Computed values

In3P2As [P3m1]
functional: MACE-MPA-0 (machine-learned potential)
lowest q = 0 optical phonon frequency ν_opt (minus sign if imaginary): 46.66 cm^-1

LiInO [P4/mmm, tetragonal], at 7.5 GPa
functional: DFT (LDA)
lowest q = 0 optical phonon frequency ν_opt (minus sign if imaginary): 75.73 cm^-1

TaSbSe5 [Pm, monoclinic]
functional: DFT-PBEsol
remark: doubtful: it relaxed to a cell whose proportions differ from the given one's by over 8%
lowest q = 0 optical phonon frequency ν_opt (minus sign if imaginary): -40.17 cm^-1

Ca2TiTaO6 [P4/mmm]
functional: SevenNet-0 (machine-learned potential)
lowest q = 0 optical phonon frequency ν_opt (minus sign if imaginary): -76.29 cm^-1